We ran r2SCAN on orthorhombic CsGaK4O4 in Pbca, no. 61 and found that its average Bader charge of Cs is 0.78 e, its average Bader charge of K is 0.80 e, its average Bader charge of Ga is 1.75 e and its average Bader charge of O is -1.44 e.
When La5AuSe4 in Immm is calculated with r2SCAN+rVV10, the average Bader charge of La is 1.57 e, the average Bader charge of Au is -1.85 e and the average Bader charge of Se is -1.50 e.
When Sc2IrPd3Sn4 in P-4m2 is calculated with r2SCAN, the average Bader charge of Sc is 1.60 e, the average Bader charge of Ir is -1.27 e, the average Bader charge of Pd is -0.93 e and the average Bader charge of Sn is 0.21 e.
We ran r2SCAN+rVV10 on monoclinic C7H8ClNO in P21/c, no. 14 and found that its average Bader charge of C is 0.28 e, its average Bader charge of H is 0.17 e, its average Bader charge of O is -1.19 e, its average Bader charge of N is -1.37 e and its average Bader charge of Cl is -0.77 e.
When monoclinic AuBa2Ga in P21/m, no. 11 is calculated with r2SCAN, the average Bader charge of Ba is 1.12 e, the average Bader charge of Au is -1.40 e and the average Bader charge of Ga is -0.84 e.
We ran r2SCAN on B2 IrY in Pm-3m, no. 221 and found that its average Bader charge of Y is 1.70 e and its average Bader charge of Ir is -1.70 e.
We ran r2SCAN on trigonal InK3O8V2 in P-3m1, no. 164 and found that its average Bader charge of K is 0.87 e, its average Bader charge of In is 2.07 e, its average Bader charge of V is 2.24 e and its average Bader charge of O is -1.14 e.
We ran r2SCAN on CaCoRuAs2 in I-4m2 and found that its average Bader charge of Ca is 1.45 e, its average Bader charge of Co is 0.06 e, its average Bader charge of Ru is -0.29 e and its average Bader charge of As is -0.61 e.
We ran r2SCAN on CoNi in R-3m and found that its average Bader charge of Co is 0.05 e and its average Bader charge of Ni is -0.05 e.
When orthorhombic Ag3Au2Zr2 in Cmmm, no. 65 is calculated with r2SCAN, the average Bader charge of Zr is 1.40 e, the average Bader charge of Ag is -0.30 e and the average Bader charge of Au is -0.95 e.
When K2In2SnO6 in C2/m is calculated with r2SCAN, the average Bader charge of K is 0.85 e, the average Bader charge of In is 1.90 e, the average Bader charge of Sn is 2.47 e and the average Bader charge of O is -1.33 e.
We ran r2SCAN on orthorhombic CoGe8Y4 in Pmm2, no. 25 and found that its average Bader charge of Y is 1.66 e, its average Bader charge of Co is -0.57 e and its average Bader charge of Ge is -0.76 e.
We ran r2SCAN+rVV10 on triclinic FrSSe2Sn in P-1, no. 2 and found that its average Bader charge of Fr is 0.82 e, its average Bader charge of Sn is 1.45 e, its average Bader charge of Se is -0.65 e and its average Bader charge of S is -0.98 e.
When cubic AgF6ScTl2 in Fm-3m, no. 225 is calculated with r2SCAN, the average Bader charge of Tl is 0.89 e, the average Bader charge of Ag is 0.80 e, the average Bader charge of Sc is 2.22 e and the average Bader charge of F is -0.80 e.
When monoclinic Li3O4Ta in C2/m, no. 12 is calculated with r2SCAN, the average Bader charge of Li is 0.90 e, the average Bader charge of Ta is 2.95 e and the average Bader charge of O is -1.41 e.
We ran r2SCAN on Y3Au4Ge2 in C2/m and found that its average Bader charge of Y is 1.82 e, its average Bader charge of Au is -1.11 e and its average Bader charge of Ge is -0.52 e.